[rev-vdW-DF2] dissociation of adsorbed HCHO into adsorbed HCO and H on CH3-precovered Ru(0001) (5.9 CH3 per nm²), surface cell area 1.02 nm² (remark: this method missed its lab check on clean surfaces' barriers; any barrier to entering the layer is left out): ETS relative to the gas-phase reactant = -1.03 eV
[RPBE//rev-vdW-DF2] dissociation of adsorbed (CH3)2NNH2 into adsorbed CH3N(CH2)NH2 and H on C6H6-precovered Mo(110) (1.7 C6H6 per nm²), surface cell area 1.75 nm² (remark: any barrier to entering the layer is left out): ETS relative to the gas-phase reactant = 0.53 eV
[rev-vdW-DF2] dissociation of adsorbed H2O into adsorbed OH and H on CH2CHCH2-precovered Ir(211) (1.8 CH2CHCH2 per nm²), surface cell area 1.09 nm² (remark: this method missed its lab check on clean surfaces' barriers; any barrier to entering the layer is left out): ETS relative to the gas-phase reactant = -0.10 eV
[r2SCAN+rVV10//rev-vdW-DF2] dissociation of adsorbed (CH3)2NNH2 into adsorbed CH3N(CH2)NH2 and H on CO-precovered Rh(111) (9.9 CO per nm²), surface cell area 1.01 nm² (remark: the same calculation in rev-vdW-DF2 missed its lab check on clean surfaces' barriers; the layer rearranges into a higher form than its reference, and a lower one may exist; any barrier to entering the layer is left out; the slab's lower magnetic state isn't used): ETS relative to the gas-phase reactant = -1.29 eV